compound	symmetry	case	method	result
CuAu-ordered copper indium sulfide	-	(110) biaxial strain, ε = -1.5%	DFT-r2SCAN	energy relative to the unstrained cell 2.224 meV/atom; mean in-plane stress, positive in tension -1.129 GPa
3R-tungsten disulfide	R3m	uniaxially strained by +1% along [112̄0]	r2SCAN+D3(BJ)	energy relative to the unstrained cell 1.271 meV/atom; uniaxial stress, positive in tension 2.318 GPa
B4N2PAs	P3m1	+1.5% shear strain between [11-20] and [0001]	HSE03	energy relative to the unstrained cell 1.017 meV/atom; shear stress 2.378 GPa
MgLa₂SiO₆	I4/m	(001) biaxial strain, ε = -1.2%	MACE-MPA-0 (machine-learned potential)	energy relative to the unstrained cell 3.486 meV/atom; mean in-plane stress, positive in tension -4.219 GPa